First-principles data

HSE06 ΔSCF on r²SCAN geometries gives $\mathrm{Ge_{Si}}$–$\mathrm{Li_{i}}$ in alpha-quartz silicon(IV) oxide (charge -1, atom: O with 1 Si at 1.59 Å, 1 Li at 1.92 Å and 1 Ge at 1.94 Å, 1.7 Å from the defect) (remark: such values missed their lab check) a ΔE$_{B}$(O 1s) relative to the perfect crystal of -2.44 eV.

HISS predicts that $\mathrm{C_{O}}$–$\mathrm{Sn_{Hf}}$ in monoclinic hafnium(IV) oxide in P2$_{1}$/c, no. 14 (3-fold Hf-coordinated O site, mean distance 2.08 Å, total magnetic moment 0 μB for q = +2 and 1 μB for q = +1, metastable configuration for q = +1) (remark: it has rearranged away from the named sites; one charge is never the lowest (negative U); from an extrapolated curve; such barriers missed their lab check, and real ones can be far lower) has a height of the crossing point above the initial-state minimum in the configuration coordinate diagram, electron capture at q = +2 of 0.01 eV.

r²SCAN+rVV10 gives antipolar orthorhombic Pbca ZrO$_{2}$ with cation fractions of 6.25% germanium and 6.25% titanium (unstressed, disorder represented by a single Zr$_{28}$Ge$_{2}$Ti$_{2}$O$_{64}$ quasirandom cell) a mean Bader charge on Ge atoms of 2.48 e, a mean Bader charge on Zr atoms of 2.69 e, a mean Bader charge on Ti atoms of 2.34 e and a mean Bader charge on O atoms of -1.33 e.

DFT (PBEsol) predicts that randomly distributed W_Ta substitutional defects in cubic Ta (elemental tantalum) in Im-3m, no. 229 (concentration of 6.0 per 100 host sites) has a shortest W–W distance of 2.76 angstrom, a minimum interatomic distance r$_{min}$ for W-Ta pairs of 2.76 angstrom and a shortest Ta–Ta distance of 2.79 angstrom.

hybrid DFT (HSE06) gives the point defect $\mathrm{Ag_{Zr}}$ in monoclinic zirconium(IV) oxide (charge +2, spin 1/2, about C1 symmetry, nucleus: Zr with 7 O at 2.03 to 2.28 Å, 2.17 Å from the atom with the most spin) (remark: a lower, rearranged state exists; the isotropic part lacks core polarization) an axial hyperfine parameter b of ⁹¹Zr (defined by A∥ = a + 2b) of -0.44 MHz.

DD-PBE0 on HSE06 geometries predicts that $\mathrm{Si_{Y}}$–$\mathrm{Si_{Y}}$ in bixbyite yttrium sesquioxide (charge +1, spin 1/2, on the Y site with 6 O at a mean 2.28 Å and the Y site with 6 O at a mean 2.28 Å, about C1 symmetry, nucleus: Si with 4 O at 1.65 to 1.70 Å, part of the defect, 3.63 Å from the atom with the most spin) (remark: this charge is never the stable one) has a site spin magnetisation (Voronoi-cell integration) of 0.001 electrons.

r²SCAN+rVV10 predicts that the reaction Si-O + NH3 → Si-NH2 + H-O of one molecule with one Si-O bond in Zn$_{2}$SiO$_{4}$ in the amorphous state (at one 1.65 Å bond picked for a low product, with the attacked Si bonded to 4 O, and the leaving O to 1 Si and 2 Zn at angles of 119° and 123° to the bond, with the molecule beside it, before it reacts) (remark: a learned potential made the glass; other bonds change too) has a net Bader charge of the silicon atom under attack of 3.22 e, a QTAIM charge of the leaving O atom of -1.50 e, a QTAIM charge of the molecule's N atom of -1.31 e and a Bader effective charge of the H atom that undergoes transfer of 0.50 e.

r²SCAN+rVV10 predicts that a surface Ir atom (bonded to 9 Ir, and to Cl and Si of the adsorbate; 0.1 Å above the adsorbate-free surface's top heavy atom) beside intact adsorbed SiCl2 on pristine Ir(111) (θ = 0.98 nm⁻²) (remark: at best metastable, as a reacted form is lower) has a shortest Ir–Ir bond length of 2.69 angstrom, a length of the longest iridium–iridium bond of 2.81 angstrom, a bond length between surface Ir and adsorbate Cl of 2.55 angstrom and a bond length between surface Ir and adsorbate Si of 2.89 angstrom.

DFT (r2SCAN) gives $\mathrm{Ga_{Al}}$–$\mathrm{V_{Al}}$ in wurtzite aluminium nitride in P6$_{3}$mc, no. 186 (spin magnetic moments of 1 and 0 μB in charge states -2 and -3, respectively, metastable in charge state -2) (remark: such barriers missed their lab check, and real ones can be far lower) a height of the crossing point above the initial-state minimum in the configuration coordinate diagram, electron capture at q = -2 of 1.15 eV and a ΔE$_{b}$ for e⁻ capture (Marcus), initial charge state -2 of 1.62 eV.

HSE06 on r²SCAN geometries predicts that an O atom (bonded to 1 In, 1 Ga and 1 Zn; 2.92 Å from the defect) at an O vacancy holding one H (charge +1; as H on metal; the missing O was bonded to 2 Ga and 1 Zn; nearest metals Ga at 1.7 Å, Zn at 2.2 Å, Ga at 2.9 Å, Ga at 3.0 Å and Zn at 3.3 Å) in amorphous indium gallium zinc oxide with an atomic ratio of In:Ga:Zn = 1:2:1 (remark: such values missed their lab check; a learned potential made the glass; includes a lasting rearrangement of the glass) has a ¹⁷O NMR quadrupolar coupling parameter C_Q of 5.45 MHz.

RPBE//rev-vdW-DF2 gives the reaction Ru(cymene)(chd)(g) + 5 CH3CH(CH3)OH(g) → Ru(s) + 5 CH3C(CH3)O(g) + 8 C2H4(g) (chd: 1,3-cyclohexadiene, cymene: p-cymene) (remark: this method missed its lab check, putting depositions too far uphill) a reaction energy without zero-point or thermal corrections of 4.01 eV, a free energy of reaction, ΔG$_{r}$, at 200 °C and a partial pressure of 1 bar for each gas of -2.96 eV, a free energy of reaction, ΔG$_{r}$, at 300 °C and a partial pressure of 1 bar for each gas of -4.24 eV and a free energy of reaction, ΔG$_{r}$, at 400 °C and a partial pressure of 1 bar for each gas of -5.50 eV.

r²SCAN on r²SCAN+rVV10 geometries predicts that the reaction Si-H + HCl → Si-Cl + H2 of one molecule with one Si-H bond in a-Si:H with 10 at.% H (H$_{12}$Si$_{108}$ model) (one 1.49 Å site chosen for a low transition-state energy, attacked Si having nearest neighbours H (1.49 Å) and Si (2.34, 2.36, 2.37 Å), leaving H having 1 Si) (remark: not checked against measurements; a learned potential made the glass; some cells of the glass have a lower form) has a relative energy ΔE of the reactant complex (free gas + empty glass = 0) of -0.14 eV.